Simulation summary

With HSE06, we obtain for a vacancy of C next to a vacancy of Si in 3C-SiC (space group F-43m) (3C polytype, charge +1, spin 3/2, about C3v symmetry, nucleus: C with 3 Si at 1.84 to 1.85 Å, with the most spin, mean of 3 alike) (remark: a state with opposed spins is lower; not HSE06's ground state) an isotropic ¹³C hyperfine coupling constant of 35.7 MHz, an anisotropic ¹³C HFC A_aniso (A∥ = A_iso + 2A_aniso) of 21.4 MHz, a local spin population from Voronoi analysis of 0.771 electrons, a PAW-sphere s spin population of the atom of 0.028 electrons and a p contribution to the site's PAW-sphere spin magnetisation of 0.363 electrons.
Calculations on a substitutional Cl atom (ClC) in diamond (carbon) (charge 0, spin 3/2, about C2v symmetry, nucleus: C with 3 C at 1.48 to 1.49 Å and 1 Cl at 2.05 Å, with the most spin, mean of 2 alike) with DD-PBE0 on HSE06 geometries (remark: the ground state is unsure) yield an isotropic ¹³C hyperfine coupling constant of 48.1 MHz, an anisotropic ¹³C HFC A_aniso (A∥ = A_iso + 2A_aniso) of 23.6 MHz and a local spin population from Voronoi analysis of 0.565 electrons.